Computed values

* cubic Ni3Pd [Fm-3m, No. 225], P = 8 GPa: MACE-MPA-0 (machine-learned potential) softest optical mode frequency at q = 0 (negative if unstable) 177.6 1/cm
* trigonal SSe2TeZn4 [P3m1, No. 156], +2.4% biaxial (0001) strain at constant perpendicular cell length: GLLB-SC effective mass of electrons 0.13 m0